First-principles data

## HgIn2GaSnP5 (C222_1)
r2SCAN+rVV10 results
ΔEf: -0.23 eV per atom

## indium tin iodide (InSnI4) (P1)
DFT (r2SCAN) results
ΔEf: -0.54 eV per atom

## lanthanum carbide (La7C54) (P-31m)
r2SCAN+rVV10 results
ΔEf: -0.11 eV per atom

## lead holmium telluride (PbHo2Te4) (Pnma)
DFT (r2SCAN) results
ΔEf: -1.30 eV per atom

## copper tantalum oxide (CuTaO3) (C2/m)
DFT (r2SCAN) results
ΔEf: -2.28 eV per atom

## gallium vanadium oxide (GaV3O9) (P6_3/m)
DFT (r2SCAN) results
ΔEf: -2.39 eV per atom

## ZrGaAl2 intermetallic (I4/mmm)
DFT (r2SCAN) results
ΔEf: -0.52 eV per atom

## Ba2Sr2O(O2)3 (Pmma)
r2SCAN+rVV10 results
ΔEf: -2.26 eV per atom

## CrSn6Ge6Te13 (R3)
DFT (r2SCAN) results
ΔEf: -0.13 eV per atom

## Ge
DFT (r2SCAN) results
ΔEf: 0.00 eV per atom

## Ge5TeSe4 (Cm)
DFT (r2SCAN) results
ΔEf: -0.13 eV per atom

## MgZr3C2N2 (R-3m)
DFT (r2SCAN) results
ΔEf: -1.26 eV per atom

## lutetium hafnium oxide (Lu8Hf6O23) (P1), nonmagnetic calculation
DFT (r2SCAN) results
ΔEf: -3.76 eV per atom

## mercury osmium oxide (HgOsO4) (Cmmm)
DFT (r2SCAN) results
ΔEf: -0.81 eV per atom

## europium nickel arsenide (EuNi2As2) (P4/nmm)
DFT (r2SCAN) results
ΔEf: -0.79 eV per atom

## Fe4Ni5Pt3 (Pmmm)
DFT (r2SCAN) results
ΔEf: -0.23 eV per atom

## CaZrTeO6 (P312)
DFT (r2SCAN) results
ΔEf: -2.51 eV per atom

## Mg2TeSe (P6_3/mmc)
r2SCAN+rVV10 results
ΔEf: -1.21 eV per atom

## Th2Ir2Pt4Ga intermetallic (R-3m)
DFT (r2SCAN) results
ΔEf: -0.90 eV per atom

## SrB2O2S2 (Pbcn)
DFT (r2SCAN) results
ΔEf: -2.01 eV per atom

## GdAg9Au17 (Imm2)
DFT (r2SCAN) results
ΔEf: -0.11 eV per atom

## WAs2O7 (P2_1/c)
DFT (r2SCAN) results
ΔEf: -1.60 eV per atom

## Cs10Si4Te3 (P1)
DFT (r2SCAN) results
ΔEf: -0.69 eV per atom

## CaSmAlTiO6 (Pc)
DFT (r2SCAN) results
ΔEf: -3.52 eV per atom

## chalcopyrite InAlAs2 (I-42d)
DFT (r2SCAN) results
ΔEf: -0.51 eV per atom

## Li6OTe2 (Fm-3m)
DFT (r2SCAN) results
ΔEf: -1.38 eV per atom

## KTiW3Si8N16 (P-6m2)
DFT (r2SCAN) results
ΔEf: -1.16 eV per atom

## Ta4C3Sb2 (P-3m1)
DFT (r2SCAN) results
ΔEf: -0.48 eV per atom

## magnesium tin telluride (MgSn2Te4) (R-3m)
r2SCAN+rVV10 results
ΔEf: -0.43 eV per atom

## Sb4Te (R-3m)
r2SCAN+D4 results
ΔEf: -0.02 eV per atom

## YGaSn2 intermetallic (Cmcm)
DFT (r2SCAN) results
ΔEf: -0.42 eV per atom

## potassium strontium telluride (K2Sr8Te9) (P4/nmm)
vdW-DF-cx results
ΔEf: -1.63 eV per atom